compound & space group & case & functional & remark & result & expt. \\
\hline
B2 MoW & - & - & DFT-PBEsol & - & average DOS within approximately ±0.2 eV of the Fermi level 0.547 states/eV per atom & - \\
trigonal AlN$_{3}$ScY & No. 156 & - & optB88-vdW & - & E$_{form}$ -1.73 eV per atom & - \\
tetragonal HfO$_{6}$Pb$_{2}$Zr & No. 107 & - & MACE-MPA-0 (machine-learned potential) & without LO-TO splitting & top zone-centre optical mode 767 cm-1 & - \\
hexagonal AlBN$_{2}$ & No. 187 & at 1 GPa & PBE+D3(BJ) & - & effective mass of electrons 0.68 m0 & - \\
Bi4SeTe5 & - & sheet, +1.2% uniaxial strain in its plane, at right angles to a shortest lattice vector & DFT-PBE & - & calculated band-gap energy 0.81 eV & - \\
zinc blende AlAs & No. 216 & (001) biaxial strain, ε = -2% & PET-OMat-S (machine-learned potential) & - & lowest optical-branch frequency at the BZ center (negative for an imaginary mode) 354.0 cm-1 & - \\
trigonal BaGaGeH & No. 156 & (11-20) biaxial strain, ε = +3% & DFT (r2SCAN) & - & strain-induced change in total energy 11.61 meV atom⁻¹; avg. in-plane stress (+ = tension) 2.874 GPa & - \\
rhombohedral Al$_{3}$Pd$_{4}$Sn & No. 146 & - & DFT (r2SCAN) & - & E$_{form}$ -0.77 eV per atom & - \\
trigonal GeSi & No. 156 & +2% strain applied along the [0001] axis & DFT-PBEsol & - & average lateral strain -0.323 % & - \\
TiO2 & P3221 & -0.8% uniaxial strain along [1-100] & PBEsol+U & doubtful & hole effective mass (harmonic mean over directions) 1.724 m0 & unstrained TiO2 (anatase, I41/amd): hole mass 0.8 m_e (298 K) \\
L12 Pt$_{3}$Ti & No. 221 & (001) biaxial strain, ε = -1.2% & MACE-MPA-0 (machine-learned potential) & - & strain-induced change in total energy 5.355 meV atom⁻¹; avg. in-plane stress (+ = tension) -4.798 GPa & - \\
Ba2SmCu3O7 & Pmmm & -1.2% biaxial strain in the (001) plane & DFT-PBEsol & - & average DOS within approximately ±0.4 eV of the Fermi level 0.632 states/eV per atom; spin polarization P close to the Fermi level 56.01 %; avg. in-plane stress (+ = tension) -3.890 GPa & - \\